{"compound": "monoclinic AuCaCuSe4Si", "space_group": "C2, No. 5", "method": "SOGGA", "remark": "doubtful: the cell and its end members may not have kept one structure", "alloy formation enthalpy from the I222 parent compounds CaAu2SiSe4 and CaCu2SiSe4 [meV/atom]": 2.869}